Computed values

Formula & Space group & Functional & Result \\
\hline
MgMnScS4 & C2/c & r²SCAN & effective hole mass along a direction tilted 11° from the normal to the a–b plane 1.1 m_e; m* of holes at 11° from the a-axis 3.2 m_e; b-axis hole mass mh,b 3.2 m_e \\
VRuCl6 & P31m & r2SCAN+U+rVV10 & net magnetization 0.12 μ_B/atom \\
Al3Hf4 & P6/mmm & r²SCAN & avg. Bader charge (Hf) 0.57 e; avg. Bader charge (Al) -0.76 e \\
ZnAg2Ca2 & P4/mbm & r²SCAN & lightness in the CIE L*a*b* color space 89; redness (a*) -1; b* value 2; chroma (C*ab) 3 \\
Pt9ZrMg2 & P4/mmm & r²SCAN & Bader volume averaged over Mg sites 5.0 Å³; Bader volume averaged over Zr sites 11.2 Å³; Bader volume averaged over Pt sites 18.3 Å³ \\
NiMn2V3(PO4)6 & R3 & r2SCAN+U shifted to the HSE06 gap & static refractive index n(0) 1.91; high-frequency dielectric constant 3.65; real refractive index (589 nm) 2.03; static electronic birefringence 0.040; optical birefringence at 589 nm 0.059; photon energy hν at the 1 per micron onset of direct absorption 2.50 eV \\
Mn4SrSb12 & Im-3 & r²SCAN & magnitude of the Mn quadrupole coupling constant 2.82 MHz; maximum manganese nuclear quadrupole resonance (NQR) frequency 0.757 MHz; antimony electric field gradient (Vzz) -19.9 ×10²¹ V/m²; EFG asymmetry (Sb) 0.38; magnitude of the Sb quadrupole coupling constant 262 MHz; maximum antimony nuclear quadrupole resonance (NQR) frequency 76.5 MHz \\
HfY2Se5 & Pnma & r²SCAN & dNN(Hf–Se) 2.63 Å; dNN(Y–Se) 2.94 Å \\
AgRhSr5 & P21/m & r²SCAN & E_form -0.14 eV/atom \\
ScBaAsH2 & Cmcm & r²SCAN & electron occupation of the 5p subshell per barium atom 6.0; band center ε_5p − E_VBM of occupied Ba states -13.39 eV; electron occupation of the 3d subshell per scandium atom 1.7; band center ε_3d − E_VBM of occupied Sc states -2.52 eV; electron occupation of the 4s subshell per arsenic atom 1.7; band center ε_4s − E_VBM of occupied As states -10.26 eV \\
Ti5NbRh6 & Immm & r²SCAN & interband imaginary permittivity ε″ at 0.5 eV 55; interband imaginary permittivity ε″ at 0.75 eV 38; interband imaginary permittivity ε″ at 1 eV 58; interband imaginary permittivity ε″ at 1.25 eV 51; interband imaginary permittivity ε″ at 1.5 eV 39; interband imaginary permittivity ε″ at 2 eV 26 \\
CuTmSi & P63/mmc & r²SCAN & density of states at the Fermi energy 0.35 per eV per atom \\